First-principles data

| Compound | Space group | Case | Functional | Remark | Result |
|---|---|---|---|---|---|
| W2Co3Al | P4/mmm | on the lattice of Ti2Co3Al | TM | - | net magnetization 0.78 μB per atom |
| NbVS2Se2 | P-3m1 | - | DFT (LDA) | - | net magnetization 0.03 μB per atom |
| Mn3TeO8 | P2, no. 3 | - | r²SCAN-L | - | electronic DOS in a window of about ±0.4 eV centered on the Fermi energy 0.247 states/eV per atom; near-E_F spin polarization 77.00 %; maximum spin magnetic moment on a single atom 3.546 μ_B |
| PuCo3 | R-3m, no. 166 | - | PBEsol+SOC | doubtful: the run may have ended in a false, metastable or unconverged electronic or spin state | electronic DOS in a window of about ±0.4 eV centered on the Fermi energy 2.527 states/eV per atom; maximum spin magnetic moment on a single atom 0.081 μ_B; magnitude of the largest atomic orbital magnetic moment 0.065 μ_B |
| MoCr4Mg | F-43m | - | DFT (r2SCAN) | - | mean atomic volume 13.1 Å^3/atom |
| MgLaPd | P-62m, no. 189 | - | DFT-PBEsol | - | enthalpy of formation -0.62 eV per atom |
| Ti2NbVO8 | P2/m | +0.5% biaxial strain in the (001) plane | DFT-PBEsol | - | net magnetization 0.16 μB per atom |
| Ni5S | P-1 | on the lattice of Pd5S | mBEEF | doubtful: the cells may differ in a second way, such as a distortion that only some of them made, so their differences needn't come from the stated change | electronic DOS in a window of about ±0.2 eV centered on the Fermi energy 0.672 states/eV per atom; near-E_F spin polarization -61.27 %; maximum spin magnetic moment on a single atom 1.080 μ_B |
| Zr8NiRuGa2 | P422 | - | DFT-PBEsol | - | Voigt–Reuss–Hill shear modulus 28.91 GPa; E_Hill 80.26 GPa; C11 179.8 GPa; C12 106.3 GPa; C13 89.40 GPa; C33 153.8 GPa |
| Ag2ScGaS4 | I-42m, no. 121 | - | DFT (r2SCAN) | - | B_0 65 GPa |
| C26H26S2 | P-1, no. 2 | - | DFT (LDA) | - | hole effective mass m_h* harmonically averaged over directions 2.060 m_0 |
| Ca2NiN2 | I4/mmm, no. 139 | under +3.6% shear between [001] and [110] | hybrid DFT (HSE06) | - | net magnetization 0.00 μB per atom |
| As4Te5 | P2_1/m, no. 11 | - | GW (G₀W₀@r²SCAN) | - | computed bandgap energy 1.45 eV |
| MgV2P2O10 | C2/m, no. 12 | +2% uniaxial strain parallel to [010] | DFT-PBEsol | - | net magnetization 0.13 μB per atom |
| NaCa4Ta3O12 | Im-3m | - | DFT-PBEsol | - | ν_VRH 0.316; v_L (polycrystal) 6.212 km/s; polycrystalline shear wave velocity 3.221 km/s; elastic-constant Debye temperature T_D 458.3 K |
| W5Te8 | C2/m, no. 12 | -0.75% uniaxial strain parallel to [001] | PET-OMat-S (machine-learned potential) | - | mean atomic volume 24.2 Å^3/atom |
| RuFe2ZnC | P4/mmm, no. 123 | +2.4% uniaxial strain parallel to [001] | PBEsol+DMFT | - | max. long-lived d moment (PM state) 1.394 μ_B; instantaneous d-shell moment (maximum over sites) 2.088 μ_B; quasiparticle mass renormalization 3.722 |
| BaBe2MgB2O6F2 | P-3, no. 147 | - | PET-OMat-S (machine-learned potential) | without LO-TO splitting | ω_max(Γ) 1227 cm^-1 |
| scheelite-type SrMoO4 | I41/a | - | GLLB-SC | doubtful | hole effective mass m_h* harmonically averaged over directions 3.323 m_0 |
| ZrNb3Co | R3m | - | PET-OMat-S (machine-learned potential) | - | B_0 149 GPa |
| ordered ZrSi0.5Ge1.5 | C2, no. 5 | - | DFT-PBEsol | - | electronic DOS in a window of about ±0.2 eV centered on the Fermi energy 0.325 states/eV per atom |
| Pb2BiNbO6 | R3 | - | hybrid DFT (HSE06) | doubtful: it includes the strain energy of another functional's geometry | enthalpy of formation -1.68 eV per atom |
| TaMoCo3Al3 | Pmm2, no. 25 | - | DFT (LDA) | - | net magnetization 0.21 μB per atom |
| MnFe8Pt3Pd4 | P4mm, no. 99 | constrained to the MnFe8Co3Pd4 lattice | DFT-PBEsol | - | polycrystalline shear wave velocity 3.092 km/s; elastic-constant Debye temperature T_D 449.7 K |
| Zr4PtCu | I422 | - | rSCAN | - | computed bandgap energy 0.00 eV |
| Nb4Co3Ni3Ti2 | Pm, no. 6 | - | DFT-PBEsol | - | mean atomic volume 13.3 Å^3/atom |
| SrRhAs | P2_13, no. 198 | - | DFT (r2SCAN) | - | electronic DOS in a window of about ±0.4 eV centered on the Fermi energy 0.308 states/eV per atom |
| Cd2Hg4Se3S3 | P1, no. 1 | (010) plane strained biaxially by +1% | DFT (r2SCAN) | - | total energy per atom referenced to zero strain 1.232 meV/atom; average in-plane stress (σ_xx + σ_yy)/2 (tensile > 0) 0.763 GPa |
| C10H10Br4N2Zn | P2_1/c, no. 14 | - | rVV10 | - | enthalpy of formation -0.32 eV per atom |
| CH3Cl | P21/c | - | HSEsol | - | conduction-band effective mass 2.22 m_0 |
| K3SeO4F | P-43m, no. 215 | - | optB88-vdW | - | computed minimum direct energy gap 4.292 eV |
| NbZn2In | P4/mmm, no. 123 | constrained to the NbZn2Al lattice | WC | - | computed bandgap energy 0.00 eV |